Calculations on an ordered monolayer of the amine C4H11N (R-NH2 → RNH2*, R = butyl) on pristine Cu(100) (3.94 molecules per nm², 1 per cell) with BEEF-vdW on rev-vdW-DF2 geometries (remark: this kind of calculation missed its lab check; such changes were mostly too negative) yield a work function shift ΔΦ on coating of -2.35 eV.

With optB88-vdW on rev-vdW-DF2 geometries, we obtain for an ordered monolayer of the carboxylic acid C3H6O2 (R-COOH → RCOO* + H*, R = ethyl, H* on a surface anion) on bare anatase TiO2(101) (3.45 molecules per nm², 2 per cell) (remark: this kind of calculation missed its lab check; such changes were mostly too negative) a ΔΦ (vacuum level shift, no band bending) of -1.38 eV.